Simulation summary

substrate-free Hf₀.₅Zr₀.₅O₂ film with a thickness of 8 cation layers, cut parallel to the (101) plane of the polar Pca21 crystal, polarization along c, alternating Hf and Zr planes, biaxially strained by +1.5%, passivated with 1 OH⁻ (positive face) and 1 H⁺ (negative face) per 38 Å² cell / r²SCAN+rVV10 (remark: not checked against measurements) / ⟨dM–O⟩ for μ_2-O at the negative polar surface: 1.98 Å / average Bader charge of 2-fold cation-coordinated oxygen at the negatively polarized surface: -1.25 e / ⟨dM–O⟩ for μ_3-O at the negative polar surface: 2.16 Å / average Bader charge of 3-fold cation-coordinated oxygen at the negatively polarized surface: -1.32 e / average cation–OH bond length for 2-fold coordinated OH on the negative polar surface: 2.24 Å / average QTAIM charge of OH with 2 cation neighbors at the surface with negative polarization charge: -0.71 e